{"formula": "reaction HCl* + O* → OH* + Cl* on Al-terminated θ-CuAl2(001)", "xc": "r²SCAN+rVV10//rev-vdW-DF2", "remark": "the same calculation in rev-vdW-DF2 missed its lab check; no saddle, as the path falls straight to the products; the top lies below the separated reactants or products", "energy barrier of the proposed pathway from the isolated adsorbed reactants [eV]": -0.11}